DFT results

Task: estimate the GGA-PBEsol result for BaCo2As2 (barium cobalt arsenide) (space group I4/mmm).
Answer: mean atomic volume 18.8 A^3/atom

Q: What does GGA-PBE give for the (100) surface of NbW3C4 (space group Imm2) (7.4 Å film)?
A: The work function Φ is 4.41 eV.

Task: estimate the GGA-PBEsol result for a N substitutional on O in rutile GeO2 (space group P4_2/mnm) (1/16 substitution).
Answer: substitutional energy 4.33 eV

Q: What does r²SCAN give for the (0 1 0) facet of IrGe (iridium germanide) (space group Pnma) (7.1 Å slab)?
A: The density of states within about 0.2 eV of the Fermi energy is 0.472 states/eV per atom.

Q: What does r²SCAN+D3(BJ)+SOC give for a neutral Ge-on-Si antisite (next to 1 Ge, 4 Si and 5 W) in W2GeSi3 (space group Cmmm) (relative to the pure elements, supercell of 24 atoms) (remark: doubtful: it includes the strain energy of another functional's geometry)?
A: The formation energy is 0.71 eV.

Q: What does GGA-PBE give for a neutral Sb-on-In antisite in Mg4InSb (magnesium indium antimonide) (space group R-3m) (relative to the pure elements, supercell of 24 atoms)?
A: The formation energy is -0.23 eV.

Q: What does MACE-MPA-0 (machine-learned potential) give for the (0 0 1) facet of CrB (chromium boride) (space group Cmcm) (4.4 Å slab)?
A: The surface energy is 3.71 J m⁻².

Task: estimate the r²SCAN+D3(BJ) result for the (10-10) facet of ScInN2 (scandium indium nitride) (space group R-3m) (5.6 Å slab).
Answer: work function Φ 4.70 eV